r2SCAN gives Ga3PtSr in Cmcm a permittivity at 633 nm (ε1) of -7.3 and a permittivity at 633 nm (ε2) of 23. r2SCAN predicts that BaGa3Ru in Pm-3m (remark: metallic, and in good metals electrons carry most of the heat) has a bulk over shear modulus of 1.74, a longitudinal sound speed of 4.69 km/s, a transverse sound speed of 2.68 km/s, a mean sound speed of 2.98 km/s, a Debye temperature of 314 K and a minimum lattice thermal conductivity of 0.70 W/(m K). HSE06 gives arsenolite (As4O6) in Fd-3m a calculated band gap of 5.40 eV. Experimentally, it has a band gap of 4.0 eV (senarmontite type). r2SCAN gives BNNiY in P4/nmm a bulk modulus of 193 GPa. r2SCAN+rVV10 gives La3RhSe2 in I4/mmm a states at the Fermi level per eV per atom of its element (La 5d) of 0.95, a states at the Fermi level per eV per atom of its element (La 4f) of 0.12, a states at the Fermi level per eV per atom of its element (Rh 4d) of 0.26 and a states at the Fermi level per eV per atom of its element (Se 4p) of 0.052. r2SCAN predicts that CoGe4NiY2 in Amm2 has an interband ε2 (3 eV) of 13 and an interband ε2 (5 eV) of 11. r2SCAN+rVV10 predicts that Ba2Sb3Sr2 in C2/m has an electron mass (at 15° from c) of 0.42 m_e, an electron mass (along b) of 0.85 m_e and an electron mass (at 15° from the normal to the bc plane) of 2.6 m_e. HSE06 gives C8H5F3N2 in P32 a calculated band gap of 4.17 eV.